Calculated properties

| compound | space group | system | functional | remark | result |
|---|---|---|---|---|---|
| Sc4As3Se | Cmmm, #65 | - | r2SCAN | - | wavenumber of the lowest-lying optical phonon at the Brillouin zone centre (negative if imaginary) 109.0 cm⁻¹ |
| ordered AlP0.5Sb0.5 | R3m, #160 | - | PBEsol | - | wavenumber of the lowest-lying optical phonon at the Brillouin zone centre (negative if imaginary) 70.25 cm⁻¹; mean phonon thermal conductivity κph at a temperature of 300 K 30.54 W/(m K); κL (⊥ c, 300 K) 33.58 W/(m K); lattice thermal conductivity κL along c at 300 K 24.47 W/(m K); lattice thermal conductivity (κxx + κyy + κzz)/3 at 300 K with one isotope per element 31.12 W/(m K) |
| WTiSe3Te | P3m1, #156 | - | r2SCAN+D3(BJ) | - | wavenumber of the lowest-lying optical phonon at the Brillouin zone centre (negative if imaginary) 14.31 cm⁻¹ |
| BeSe | P42/mnm, #136 | - | PBEsol | - | wavenumber of the lowest-lying optical phonon at the Brillouin zone centre (negative if imaginary) 36.75 cm⁻¹; mean phonon thermal conductivity κph at a temperature of 300 K 39.06 W/(m K); κL (⊥ c, 300 K) 31.77 W/(m K); lattice thermal conductivity κL along c at 300 K 53.66 W/(m K); lattice thermal conductivity (κxx + κyy + κzz)/3 at 300 K with one isotope per element 51.07 W/(m K) |
| D019 Ti3In | P63/mmc, #194 | - | PBEsol | - | wavenumber of the lowest-lying optical phonon at the Brillouin zone centre (negative if imaginary) 84.30 cm⁻¹ |
| n = 3 Ruddlesden–Popper Sr4Ti3O10 | - | - | PBEsol | doubtful: two programs disagree under PBEsol | wavenumber of the lowest-lying optical phonon at the Brillouin zone centre (negative if imaginary) 42.28 cm⁻¹ |
| Nb10SnPb | C2/m, #12 | -2.25% [100] uniaxial strain, lateral dimensions fixed | PBEsol | - | wavenumber of the lowest-lying optical phonon at the Brillouin zone centre (negative if imaginary) 63.54 cm⁻¹ |
| YZrNi4Ga2 | P-6m2, #187 | - | MACE-MPA-0 (machine-learned potential) | - | wavenumber of the lowest-lying optical phonon at the Brillouin zone centre (negative if imaginary) 88.69 cm⁻¹ |
| In3Ga3SSe5 | Cm, #8 | (001) plane strained biaxially by +1.5%, remaining dimensions unchanged | r2SCAN+D3(BJ) | - | wavenumber of the lowest-lying optical phonon at the Brillouin zone centre (negative if imaginary) 46.59 cm⁻¹ |
| Ti4CuGaN2 | P-6m2, #187 | - | PET-OMat-S (machine-learned potential) | - | wavenumber of the lowest-lying optical phonon at the Brillouin zone centre (negative if imaginary) 81.88 cm⁻¹ |
| TiAg2Au | I4/mmm, #139 | - | HSEsol | - | wavenumber of the lowest-lying optical phonon at the Brillouin zone centre (negative if imaginary) 111.4 cm⁻¹ |
| ZrSnO4 | Pc, #7 | - | PET-OMat-S (machine-learned potential) | - | wavenumber of the lowest-lying optical phonon at the Brillouin zone centre (negative if imaginary) 130.6 cm⁻¹ |